polar orthorhombic (Pca21) HfO2 with La on 6.25% of the cation sites and compensating vacancies on 1.56% of the O sites ((111) film at +3% biaxial strain, one quasi-random Hf30La2O63 cell, single domain, axis 1 the long one and 3 along the polarization as counted from fluorite) was studied in r²SCAN+rVV10, where its clamped-ion piezoelectric constant e33 equals 0.52 C/m², its internal-strain contribution to the piezoelectric constant e33 equals -2.96 C/m² and its clamped-ion elastic constant C33 equals 415 GPa.
Within r²SCAN+rVV10, polar orthorhombic (Pca21) HfO2 with Nd on 6.25% of the cation sites and compensating vacancies on 1.56% of the O sites ((001) film at 0% biaxial strain, one quasi-random Hf30Nd2O63 cell, single domain, axis 1 the long one and 3 along the polarization as counted from fluorite) is found to have a clamped-ion piezoelectric constant e33 of 0.58 C/m², an internal-strain contribution to the piezoelectric constant e33 of -2.07 C/m² and a clamped-ion elastic constant C33 of 439 GPa.